Calculated properties

| compound | space group | functional | ρλ product along the least favorable axis [×10⁻¹⁶ Ω m²] |
|---|---|---|---|
| TiTe$_{2}$ | R$\bar{3}$m, rhombohedral | r²SCAN+rVV10 | 272 |
| HfPSe | Immm, orthorhombic | r²SCAN | 248 |
| TaNiZn | Pmma, orthorhombic | r²SCAN | 43.9 |
| W4B3 | C2/m | r²SCAN | 8.83 |